crystal	symmetry	method	remark	result	measured
tetragonal Zn$_3$CoFe$_8$O$_{16}$	P$\bar{4}$m2	r2SCAN	-	largest atom-resolved magnetic moment 3.91 Bohr magnetons; saturation magnetisation μ_0M_s 0.00 T; FM stabilisation energy against the most favourable competing order -65 meV per magnetic atom	-
cubic Hf$_3$Ga$_2$N	P4$_1$32	r2SCAN	the magnetic order is undecided	largest atom-resolved magnetic moment 0.05 Bohr magnetons; saturation magnetisation μ_0M_s 0.06 T; spin polarization ratio at the Fermi energy (absolute value) 33 %; FM stabilisation energy against the most favourable competing order 2 meV per magnetic atom	-
orthorhombic MgCoNi	Cmcm	r2SCAN	-	largest atom-resolved magnetic moment 1.82 Bohr magnetons; saturation magnetisation μ_0M_s 0.62 T; spin polarization ratio at the Fermi energy (absolute value) 40 %; FM stabilisation energy against the most favourable competing order 17 meV per magnetic atom	-
cubic Ca$_6$In$_2$O	Fm$\bar{3}$m	r2SCAN	-	largest atom-resolved magnetic moment 0.16 Bohr magnetons; saturation magnetisation μ_0M_s 0.08 T; spin polarization ratio at the Fermi energy (absolute value) 53 %	-
hexagonal Fe$_3$InSn$_2$	P6/mmm	r2SCAN	-	largest atom-resolved magnetic moment 2.53 Bohr magnetons; saturation magnetisation μ_0M_s 0.00 T; spin polarization ratio at the Fermi energy (absolute value) 0.00 %; FM stabilisation energy against the most favourable competing order -18 meV per magnetic atom	-
CrIr3	P-6m2	r2SCAN	-	largest atom-resolved magnetic moment 2.13 Bohr magnetons; saturation magnetisation μ_0M_s 0.00 T; spin polarization ratio at the Fermi energy (absolute value) 0.00 %; FM stabilisation energy against the most favourable competing order -123 meV per magnetic atom	-
monoclinic vanadium(III) oxide	-	r²SCAN+U	the magnetic order is undecided	largest atom-resolved magnetic moment 1.46 Bohr magnetons; saturation magnetisation μ_0M_s 0.00 T	ordered moment = 1.2 μB (monoclinic, for V, neutron diffraction)
tetragonal SrMnBiF	P4/nmm	r2SCAN	-	largest atom-resolved magnetic moment 4.22 Bohr magnetons; saturation magnetisation μ_0M_s 0.00 T; FM stabilisation energy against the most favourable competing order -309 meV per magnetic atom	-